compound  space group  case  method  shortest interatomic distance to N at the core in charge state +1 [Å]  Löwdin charge on N at the dislocation core in charge state +1 [e]  distance r from the core center, most stable site, charge state +1 [Å]  excess Voronoi cell volume in the defect-free core at its preferred segregation site (charge state +1) [%]
SiC  F-43m, no. 216  interstitial nitrogen at the 90° Shockley partial with an silicon core, Burgers vector 1/6⟨112⟩, line along ⟨110⟩, glide plane (111), core structure: glide set, with the double-period reconstruction, one defect per 12.3 Å of line  r2SCAN  1.50  -0.72  1.2  4.6